Crystal & Symmetry & Case & Functional & Remark & Result \\
\hline
[Ti(C$_2$O$_4$)$_2$(OH)$_2$]²⁻(aq) & - & distorted octahedral, singlet, ligand bound by 4 carboxyl O; ligand, in any protonation state: oxalate & B3LYP-D4/C-PCM with no outer waters & - & O-H bond distance (most positive H) 0.970 Å; ZPE 205.2 kJ/mol; co-ordination number of the titanium centre 6 \\
SrTiO$_3$ in its perovskite form & - & (110) film clamped to the lattice of LaNiO3, space group Imm2 & DD-PBE0 on r2SCAN+rVV10 geometries & not checked against measurements & computed band gap E$_g$ 3.41 eV \\
Ga1 In1 O4 Zn1 & P2/m, no. 10 & $\mathrm{Mn_{Ga}}$ defect, cation-ordered structure, total magnetic moment 3 μB for q = +1 and 4 μB for q = 0 & r²SCAN & from an extrapolated curve; such values missed their lab check & reorganization energy in charge state +1, from the optimized geometry of charge state 0 0.99 eV; Huang–Rhys factor in charge state +1, starting from the geometry of charge state 0 28 \\
α-quartz SiO$_2$ & - & $\mathrm{Mg_{Si}}$-$\mathrm{P_{Si}}$ pair, charge -1, atom: O with 1 P at 1.47 Å and 1 Mg at 1.97 Å, 1.5 Å from the defect & r2SCAN ΔSCF & such values missed their lab check & O 1s BE shift vs. pristine crystal -1.17 eV; O 1s initial-state CLS vs. defect-free bulk -1.15 eV; final-state contribution to the O 1s core-level shift relative to the perfect crystal -0.02 eV \\
F atom adsorbed on Ru(0001) at a B precoverage of 23.6 nm⁻² & - & periodic surface cell of 1.02 square nanometres & rev-vdW-DF2 & this method missed its lab check on clean surfaces; the surface itself rearranges; the layer rearranges into a lower form than its reference; the search may have missed a lower arrangement of the layer & adsorbate binding energy (negative = attractive) -5.10 eV; adsorption energy difference from the bare surface (positive if weaker) -0.82 eV \\
NH$_2$/NH-terminated β-Si$_3$N$_4$(0001) with 6.0 NH$_2$ nm⁻² and 6.0 NH nm⁻² & - & C atom (in C13H17HfO; bonded to 3 C and Hf; one of 2 alike) of the adsorbed product of the step N-H* + Hf(MeCp)2Me(OMe) → N-Hf(MeCp)2(OMe)* + CH4, surface coverage 0.67 nm⁻² & HSE06 ΔSCF on r2SCAN+rVV10 geometries & not checked against measurements; the product may have lower forms & core-level C 1s binding-energy shift (relative to C bonded to 3 C and Hf in gaseous Hf(MeCp)2Me(OMe)) -0.90 eV \\
the reaction CH2C(CH)OH* → CH2C(CH)O* + H* on Rh(111) & - & - & r2SCAN+rVV10//rev-vdW-DF2 & the same calculation in rev-vdW-DF2 missed its lab check; the slab's lower magnetic state isn't used & activation barrier relative to the adsorbed reactant 0.86 eV \\
gas-phase reaction Ru(cod)(CO)3 → Ru(CO)3 + cod & - & cod: 1,5-cyclooctadiene & PBE0-D3(BJ) & not checked against measurements & reaction enthalpy at 298 K 242.7 kJ/mol; reaction entropy at 298 K and 1 bar 208 J/(mol K) \\
wurtzite Al0.67Sc0.33N with Y on 2.08% of the cation sites & - & stress-free, one quasi-random Al31Sc16YN48 cell & r2SCAN+rVV10 & - & density 3.446 g/cc; effective polar phonon frequency perpendicular to the c axis 606 1/cm; effective polar phonon frequency (∥ c) 488 1/cm \\
freestanding Hf$_{0.5}$Zr$_{0.5}$O$_2$ membrane with (010) faces and 6 cation layers, derived from the monoclinic P21/c polymorph & - & Hf/Zr in alternate layers, double-sided adsorption, 2 H$_2$O per side, cell area 27 Å² & r2SCAN+rVV10 & not checked against measurements & relative energy (references: bulk monoclinic P21/c and free H$_2$O, 0 K) -44.9 meV per cation \\
gas-phase reaction AsH2(NEtMe) → AsH3 + MeN=CHMe & - & - & r2SCAN-D4//PBE0-D3(BJ) & not checked against measurements & reaction enthalpy at 298 K 37.0 kJ/mol \\
(bis(trimethylsilyl)amido)diethylindium adsorbed on hydroxylated α-Al2O3(0001), with 15.3 bridging OH per nm² & - & not dissociated, surface concentration 0.73E14 cm-2 & RPBE-D3//r2SCAN+rVV10 & not checked against measurements & electronic adsorption energy ΔE$_{ads}$, exothermic negative -1.58 eV \\